DFT results

With r²SCAN+rVV10, we obtain for AgHg₂InS₄ (I-42m, #121) a principal EFG component V_zz at the Hg site of -0.32 ×10²¹ V/m², a Hg quadrupolar asymmetry parameter η_Q of 0.00, a Hg quadrupolar coupling constant C_Q (absolute value) of 3.01 MHz and a highest ν_NQR(Hg) of 1.50 MHz.
Calculations on Ca₂PtSi₂ (C2/m, #12) with r2SCAN yield a principal EFG component V_zz at the Pt site of 42.1 ×10²¹ V/m² and a Pt quadrupolar asymmetry parameter η_Q of 0.27.
With r²SCAN+rVV10, we obtain for Tl₂MgHgI₆ (R3, #146) a principal EFG component V_zz at the Hg site of 48.0 ×10²¹ V/m² and a Hg quadrupolar asymmetry parameter η_Q of 0.00.
With r2SCAN, we obtain for Y₂Ni₄IrGe₃ (P-4m2, #115) a principal EFG component V_zz at the Ir site of -7.94 ×10²¹ V/m², an Ir quadrupolar asymmetry parameter η_Q of 0.00, an Ir quadrupolar coupling constant C_Q (absolute value) of 157 MHz and a highest ν_NQR(Ir) of 78.3 MHz.
With r2SCAN, we obtain for ZrPtAl₂ (Cmcm, #63) a principal EFG component V_zz at the Pt site of 18.6 ×10²¹ V/m² and a Pt quadrupolar asymmetry parameter η_Q of 0.18.
Calculations on Ag₂PdIrF₈ (P-1, #2) with r2SCAN yield a principal EFG component V_zz at the Ir site of -23.5 ×10²¹ V/m², an Ir quadrupolar asymmetry parameter η_Q of 0.31, an Ir quadrupolar coupling constant C_Q (absolute value) of 463 MHz and a highest ν_NQR(Ir) of 235 MHz.
Calculations on CaPbHgO₄ (P2/m, #10) with r2SCAN yield a principal EFG component V_zz at the Hg site of 12.2 ×10²¹ V/m² and a Hg quadrupolar asymmetry parameter η_Q of 0.94.
Calculations on YZrRhIr (P4mm, #99) with r2SCAN yield a principal EFG component V_zz at the Ir site of -2.02 ×10²¹ V/m², an Ir quadrupolar asymmetry parameter η_Q of 0.00, an Ir quadrupolar coupling constant C_Q (absolute value) of 39.8 MHz and a highest ν_NQR(Ir) of 19.9 MHz.
With r2SCAN, we obtain for Zr₂MnAu (P4/mmm, #123) a principal EFG component V_zz at the Au site of -22.5 ×10²¹ V/m², an Au quadrupolar asymmetry parameter η_Q of 0.00, an Au quadrupolar coupling constant C_Q (absolute value) of 298 MHz and a highest ν_NQR(Au) of 149 MHz.
With r2SCAN, we obtain for SrAuGa (P6₃/mmc, #194) a principal EFG component V_zz at the Au site of 32.1 ×10²¹ V/m² and an Au quadrupolar asymmetry parameter η_Q of 0.00.
Calculations on Au₂InSn₃ (Ibam, #72) with r2SCAN yield a principal EFG component V_zz at the Au site of -3.35 ×10²¹ V/m², an Au quadrupolar asymmetry parameter η_Q of 0.06, an Au quadrupolar coupling constant C_Q (absolute value) of 44.3 MHz and a highest ν_NQR(Au) of 22.1 MHz.
Calculations on BaPt2Ga5 (Immm) with r2SCAN yield a principal EFG component V_zz at the Pt site of 2.30 ×10²¹ V/m² and a Pt quadrupolar asymmetry parameter η_Q of 0.17.